Computed values

Compound	Case	Method	Remark	Result
amorphous Al₂O₃ with 7.2 OH groups per square nanometer	reaction O-H* + SiH3(NiPr2) → O-SiH3* + HNiPr2 (first ligand exchange), surface cell area 1.11 nm²	rev-vdW-DF2//r2SCAN+rVV10	not checked against measurements; one patch of a glass that a learned potential made	binding energy before reaction (negative if bound) -0.81 eV; energy of the separated products relative to the separated reactants -0.72 eV; overall reaction energy at the best site found, separated reactants to separated products -0.94 eV; energy change from separated reactants to products still adsorbed on the surface -1.01 eV; desorption energy of the gas-phase product 0.29 eV
Ge(110) surface with Cl termination	reaction PH3(g) + Cl* → PH2* + HCl(g) (exchange with a surface group; the two bonds swap partners) at a surface Ge atom, surface cell area 1.36 nm²	HSE06-D3(BJ)//r2SCAN+rVV10	not checked against measurements; includes the strain of a crowded layer	binding energy before reaction (negative if bound) -0.18 eV; energy of the separated products relative to the separated reactants 0.01 eV; energy change from separated reactants to products still adsorbed on the surface -0.20 eV; desorption energy of the gas-phase product 0.22 eV